| Compound | Space group | System | Theory | Result |
|---|---|---|---|---|
| AlCo3 | No. 71 | - | BLYP | near-Fermi-level density of states (DOS, window half-width ≈ 0.2 eV) 1.084 states/eV per atom; mean carrier speed at the Fermi energy 2.618 10⁵ m/s; spin polarisation near the Fermi level -63.16 %; highest spin moment of any atom 1.530 μB |
| SnMoS2Te2 | - | two-dimensional crystal, on the lattice of MoReS2Te2 | PBE+rVV10L | near-Fermi-level density of states (DOS, window half-width ≈ 0.2 eV) 0.447 states/eV per atom |